Formula, Symmetry, Functional, Softest optical mode frequency at q = 0 (negative if unstable) [cm^-1]
BaLiMg2, P4/mmm, HSE06, -75.05